First-principles data

[r2SCAN meta-GGA] tetragonal SnCd3Te4 (I-42m, No. 121): minimum optical phonon frequency ω_min at the Γ point (imaginary modes negative) = 26.01 cm⁻¹, average ε∞ = 8.368, directionally averaged long-wavelength refractive index = 2.893
[r2SCAN+rVV10] monoclinic Sn2SrSbAs (C2/m, No. 12): alloy formation enthalpy from the R-3m parent compounds SrSn2Sb2 and SrSn2As2 = 18.57 meV per atom
[GGA-PBEsol] trigonal Zn2BeCaS4 (P3m1, No. 156): average volume per atom = 20.2 Å3/atom
[GGA-PBEsol] tetragonal GaAgPtPd (I4/mmm, No. 139), (001) plane strained biaxially by +1%: electronic density of states near the Fermi level (within about 0.2 eV) = 0.281 states/eV per atom, total energy per atom referenced to zero strain = 1.569 meV per atom, average in-plane stress (tensile positive) = 1.620 GPa
[WC] cubic ZnRu2W (Fm-3m, No. 225), P = 5 GPa: electronic density of states near the Fermi level (within about 0.2 eV) = 0.155 states/eV per atom, average electron speed at the Fermi level = 5.232 10⁵ m/s
[HSE06 hybrid DFT] orthorhombic CaF2 (Pnnm, No. 58) (remark: doubtful: it includes the strain energy of another functional's geometry): energy difference ΔE with respect to the fluorite structure = 48.91 meV per atom
[r2SCAN meta-GGA] rhombohedral MoNbV2C3 (R3m, No. 160): electronic density of states near the Fermi level (within about 0.2 eV) = 0.526 states/eV per atom
[GGA-PBEsol] rhombohedral WLi2NaO3F3 (R3, No. 146): directionally averaged hole effective mass (harmonic mean) = 4.028 m_0, G_VRH = 30.83 GPa, E_VRH = 77.66 GPa, C11 = 103.9 GPa, C12 = 35.03 GPa, C13 = 27.76 GPa